Computed values

a bilayer of ZrSSe (Se-Zr-S from the bottom) on ZrS2 in AbC CaB stacking, sites lettered from the bottom, anions in capitals, strained to a common lattice / HSE06-D3(BJ) on r2SCAN+rVV10 geometries (remark: not checked against measurements) / electrostatic potential difference (vacuum above minus vacuum below) 50.7 mV
glassy Ga2O3, O atom (neighbours Ga at 1.84 Å (which has 4 O), Ga at 1.86 Å (4 O), Ga at 1.98 Å (3 O); 2.16 Å from the defect) at an O vacancy (charge 0; the missing O was bonded to 3 Ga; nearest metals Ga at 1.4 Å, Ga at 1.6 Å, Ga at 2.3 Å, Ga at 3.1 Å and Ga at 3.6 Å), broadened by 1 eV, energy scale aligned to the experimental peak of ZnO / LAK with a full core hole on r2SCAN geometries (remark: such values missed their lab check; a learned potential made the glass) / O K-edge absorption onset at a cross section of 0.25 Mb 532.56 eV / normalized first moment of the O K-edge XAS spectrum over 528–548 eV 538.76 eV / energy of the 1st of 2 peaks in the oxygen K-edge X-ray absorption spectrum 534.5 eV / position of the 2nd of 2 oxygen K-edge absorption peaks 538.2 eV
baddeleyite-type HfO2, complex formed by a substitutional aluminum impurity at the hafnium site and a lithium interstitial defect (Al_Hf–Li_i), charge +1, spin 1/2, about C1 symmetry, nucleus: O with 3 Hf at 2.09 to 2.17 Å and 1 O at 2.17 Å, 2.17 Å from the atom with the most spin / DD-PBE0 on HSE06 geometries / isotropic ¹⁷O HFCC -68.6 MHz / ¹⁷O dipolar hyperfine coupling T (A∥ = a_iso + 2T) -73.0 MHz / ¹⁷O CQ -6.27 MHz / net unpaired spin inside the atomic Voronoi polyhedron 0.441 electrons
H at the Σ3 (111)[1-10] STGB in bcc W, solute coverage 1.44 atoms/nm² / r2SCAN (remark: this method missed its lab check) / strongest-binding-site segregation energy, relative to the most stable site in bulk W (negative if bound) -1.18 eV
H-terminated Ge(110) (one H per surface Ge atom), etch step (*Ge)(*GeH)GeCl2 + HCl(g) → (*Ge)GeCl3 + *GeH2 (HCl breaking the Ge-Ge chain bond; once the site has reacted with 1 HCl), 1.36 nm² surface cell / HSE06-D3(BJ)//r2SCAN+rVV10 (remark: not checked against measurements) / reactant adsorption energy (negative if bound) -0.31 eV / reaction energy ΔE at the best site identified (product minus isolated reactants) 0.72 eV
α-cristobalite SiO2(101) surface with 4.9 single silanol groups per nm², band of the antisymmetric Si-O stretch of O bonded to two Si (one mode per cell) at the reacting site before the step O-SiMe3* + MgCp2 → O-Mg(C5H5)* + Si(C5H5)Me3 (earlier: SiMe3(NMe2) binds at O-H and loses NMe2 as HNMe2), cell area 1.6 nm² / PBEsol (remark: not checked against measurements) / out-of-plane IR intensity per cell 310 km/mol
indium gallium oxide (amorphous, 3 In per 1 Ga), In atom (neighbours O at 2.01, 2.12, 2.16 and 2.23 Å; H at 1.84 Å; nearest metal In at 3.29 Å; 1.84 Å from the defect) at an O vacancy holding two H (charge 0; as two H on metals; the missing O was bonded to 4 In; nearest metals In at 2.2 Å, In at 2.2 Å, In at 2.2 Å, In at 2.4 Å and In at 3.7 Å) / HSE06 on r2SCAN geometries (remark: such values missed their lab check, which had only other elements; a learned potential made the glass) / ¹¹⁵In NMR quadrupolar coupling parameter C_Q -196 MHz / η (EFG) 0.63
wz-AlN with Hf and compensating vacancies on 6.25% and 2.08% of the cation lattice sites, respectively, (0001) layer under equibiaxial strain of -1%, one Al44Hf3N48 special quasi-random cell, domain-wall-free polarity inversion through the h-BN-like layered structure / HSE06 on r2SCAN+rVV10 geometries / calculated bandgap energy (at the transition state) 3.91 eV